Lu₂CuS₄ in I4/mmm, No. 139
functional: DFT (PBEsol)
mean atomic volume: 18.8 A^3/atom

AgAu2Sb in R-3m, at 4.5 GPa
functional: DFT (r2SCAN)
unit cell dimension a: 4.748 angstrom
unit-cell parameter c: 23.43 angstrom
density: 13.58 g/cm^3
average nearest-neighbor distance ⟨d_NN⟩: 2.844 angstrom
mean distance between the Au site and its first-shell neighbors: 3.018 angstrom

PtCu3Al8 in C222
functional: PET-OMat-S (machine-learned potential)
remark: without LO-TO splitting
highest-frequency Γ mode without LO–TO splitting: 310 1/cm

MnCoNi₆ in R3̄m, No. 166, under 16 GPa pressure
functional: DFT (PBEsol)
density of states N(E) averaged over approximately E_F ± 0.2 eV: 1.347 states/eV per atom
spin polarization ratio near the Fermi energy: -19.39 %
maximum spin magnetic moment on a single atom: 2.862 μ_B

hcp indium metal in P6₃/mmc, No. 194
functional: DFT (PBE)
density: 6.892 g/cm^3
average nearest-neighbor distance ⟨d_NN⟩: 3.363 angstrom
unit cell dimension a: 3.427 angstrom
unit-cell parameter c: 5.438 angstrom
shortest distance between indium and a neighbouring atom: 3.363 angstrom
measured: In (I4/mmm): density = 7.362 g/cm³ (printed as specific gravity)

Ti7Ru3Al4 in P4mm
functional: MACE-MPA-0 (machine-learned potential)
formation energy per atom: -0.50 eV per atom

SnGeS₃Se in P1, No. 1, (001) in-plane biaxial strain of +1.5%
functional: rSCAN
strain energy per atom: 0.385 meV/atom
direction-averaged in-plane stress σ_ip (positive for tension): 0.170 GPa

Ni₃Zn₃Pb₂ in Pmm2, No. 25, constrained to the Ni₃Zn₃Sn₂ lattice
functional: DFT (PBE)
density of states N(E) averaged over approximately E_F ± 0.2 eV: 0.446 states/eV per atom

InGaAlN₃ in Imm2, No. 44
functional: MACE-MPA-0 (machine-learned potential)
bulk elastic modulus: 157 GPa

rocksalt stannous telluride, (001) in-plane biaxial strain of +2%
functional: DFT (PBEsol)
strain energy per atom: 10.03 meV/atom
direction-averaged in-plane stress σ_ip (positive for tension): 2.454 GPa

In₃SbP₂ in I4̄m2, No. 119, under biaxial strain of -1.5% in the (110) plane, other dimensions fixed
functional: DFT (PBE)
strain energy per atom: 4.653 meV/atom
direction-averaged in-plane stress σ_ip (positive for tension): -1.741 GPa

In2AlGaO6 in R3
functional: DFT (PBE)
formation energy per atom: -1.89 eV per atom